First-principles data

At the DFT (r2SCAN) level, WTi (space group P2_1/m, #11) shows a near-Fermi-level density of states (DOS, window half-width ≈ 0.2 eV) of 1.094 states/eV per atom and an average vF of 3.469 10⁵ m/s.
According to DFT (PBEsol), AlGaSr (space group P-6m2, #187) has an average volume per atom of 26 Å^3/atom.
According to r²SCAN+rVV10, the TaSiAs (100) surface (space group P4/nmm, #129) (7.0 Å film) (remark: doubtful: it includes the strain energy of another functional's geometry) has a surface energy per unit area of 2.3 J/m^2.
At the DFT (PBEsol) level, the Al4P3As (010) surface (space group Cm, #8) (9.8 Å film) shows a mean nearest-neighbor separation of 2.358 Å, a distance between the top and bottom atomic planes of the slab of 8.442 Å and a minimum nearest-neighbour distance of 2.319 Å.
At the DFT (PBEsol) level, the yttrium nickel borocarbide (100) surface (space group I4/mmm, #139) (7.0 Å film) shows a near-Fermi-level density of states (DOS, window half-width ≈ 0.2 eV) of 0.488 states/eV per atom.
At the DFT (PBEsol) level, ScNbSi4 (space group I4/mmm) shows a lattice parameter a of 5.094 Å and a c-axis lattice parameter of 7.909 Å.
According to DFT (PBEsol), defect chalcopyrite cadmium gallium telluride (space group I-4, #82) has a mass per unit volume of 5.780 g/cm³, a mean nearest-neighbor separation of 2.659 Å, a lattice parameter a of 6.093 Å, a c-axis lattice parameter of 11.80 Å and a Ga–neighbour distance averaged over the 4 closest atoms of 2.639 Å. As measured, it has a density of 5.77 g/cm³ (defect chalcopyrite) and a = 6.093, c = 11.81 Å (defect chalcopyrite, 298 K).
According to DFT (PBEsol), the (100) surface of ThFe2CSi (space group Cmcm) (7.7 Å film) has a net spin moment of 0.3 μB per atom.